First-principles data

According to PBEsol, Ga4Al2P3As3 (space group P-4m2, tetragonal) (+4.5% uniaxial strain along [100], other dimensions held) has an E_strain of 18.56 meV per atom and an axial stress under uniaxial loading (tensile positive) of 5.916 GPa.
At the PET-OMat-S (machine-learned potential) level, In3Ga3P4Sb2 (space group P3m1, trigonal) (+4.5% shear strain between [11-20] and [1-100]) shows an E_strain of 4.781 meV per atom and a tangential stress of 1.272 GPa.